Task: estimate the r2SCAN result for amorphous InGaZnO4 of low density (5.53 g/cm³) (remark: a learned potential made the glass).
Answer: share of In atoms with coordination number 4 4 %, share of In atoms with coordination number 5 52 % and share of In atoms with coordination number 6 44 %